La2Zr2Se7 (Fd-3m) by SevenNet-l3i5 (machine-learned potential) -> lowest zone-center optical phonon frequency (negative if imaginary) 19.49 cm⁻¹
Pd2SbTe3 (P-3m1) by PET-OMat-S (machine-learned potential) -> lowest zone-center optical phonon frequency (negative if imaginary) 59.37 cm⁻¹